DFT-PBE run on CaLi2 in I4/mmm, (100) surface, 17.1 Å film (remark: doubtful: it includes the strain energy of another functional's geometry) finished: E_surf = 0.51 J/m2
DFT (LDA) run on Ca1 Li2 O4 Si1(100) surface in I-42m, 12.6 Å slab (remark: doubtful: it includes the strain energy of another functional's geometry) finished: E_surf = 1.41 J/m2
DFT-PBE run on L10 PtZn(110) surface, 6.1 Å slab finished: E_surf = 1.49 J/m2
DFT-PBE run on Cu3 Pt2(10-11) surface in R-3m, 9.2 Å slab (remark: doubtful: it includes the strain energy of another functional's geometry) finished: E_surf = 2.00 J/m2
revPBE run on Co1 Ni1 Si4(101) surface in P4/mmm, 12.3 Å slab (remark: doubtful: it includes the strain energy of another functional's geometry) finished: E_surf = 1.27 J/m2
PET-MAD-S 1.6 (machine-learned potential) run on anti-Ruddlesden–Popper Ca4As2O(100) surface in I4/mmm, 6.7 Å slab finished: E_surf = 1.12 J/m2
DFT-PBEsol run on Al2 As3 Ga1(11-20) surface in P3m1, 4.0 Å slab finished: E_surf = 0.63 J/m2
PET-OMat-S (machine-learned potential) run on In(001) surface in I-43d, 3.9 Å slab finished: E_surf = 0.39 J/m2 [experiment: In (I4/mmm): mean surface energy 0.63 J/m² (generally measured just below melting point)]